MACE-MPA-0 (machine-learned potential) gives AlNbO4 (P2/c) a bulk modulus B of 188 GPa.

HSE06 gives Mg3MnO4 (Cmmm) a bulk modulus B of 165 GPa.

PBEsol gives In3Ga3P5As (P3m1) a bulk modulus B of 71 GPa.

PBEsol predicts that BaAgAl3 (I4mm) has a bulk modulus B of 60 GPa.